Computed values

Task: estimate the LDA result for a (100)-oriented film of Bi2CaF8 (thickness: approx. 8 Å, indexing: ordered cell, substitution: Cl for outermost F).
Answer: computed band gap 0.4 eV

Task: estimate the HISS result for rhombohedral ScCsS2 (R3m, no. 160).
Answer: computed band gap 3.2 eV

Task: estimate the HISS result for a (110) film of Y3Au2Zn (about 13 Å thick).
Answer: computed band gap 0.0 eV

Task: estimate the HSE06 result for orthorhombic RbCs2I3(100) surface (Immm, no. 71) (slab thickness = 5.3 Å).
Answer: computed band gap 4.6 eV

Q: What does HSE06 give for orthorhombic Sc2PSbO8 (Cmmm, no. 65)?
A: The computed band gap is 2.9 eV.

Q: What does r2SCAN give for Cd4SiGe3P4As4 (P1)?
A: The computed band gap is 0.9 eV.

Task: estimate the HSE06 result for orthorhombic Au3LaSr(110) surface (Cmcm, no. 63) (slab thickness = 7.9 Å).
Answer: computed band gap 0.0 eV

Q: What does HSE06 give for monoclinic Ga3ZnLa(001) surface (P2_1/m, no. 11) (slab thickness = 17.1 Å)?
A: The computed band gap is 0.0 eV.

Q: What does r2SCAN give for tetragonal SnSc2O2 (I4/mmm, no. 139)?
A: The computed band gap is 0.0 eV.

Q: What does LAK give for Hf2CN4 (P-3m1)?
A: The computed band gap is 3.1 eV.

Task: estimate the HSE12s result for tetragonal CuCo2Zr2(101) surface (P4/mbm, no. 127) (slab thickness = 12.2 Å).
Answer: computed band gap 0.0 eV

Q: What does PBEsol give for the (010) surface of FeP4 (C2221) (10.1 Å film)?
A: The computed band gap is 0.0 eV.
Measurements on bulk FeP4 (monoclinic, P21/c) find a band gap of 0.32 eV (300 K, thermal gap, twice the resistivity activation energy, resistivity vs temperature).